Computed values

| crystal | system | functional | mean bond length from Pb to the ligand's carboxyl O [Å] | mean bond length from Pb to water [Å] | number of hydrogen bonds donated to the outer waters | number of hydrogen bonds accepted from the outer waters |
|---|---|---|---|---|---|---|
| [Pb(C4H5O6)(H2O)3]+ in water | seesaw, singlet, ligand bound by 1 carboxyl O, protonated at alcohol O ×2 and carboxyl O; ligand, in any protonation state: L-tartrate | B3LYP-D4/C-PCM with 12 explicit outer waters | 2.442 | 2.533 | 6 | 4 |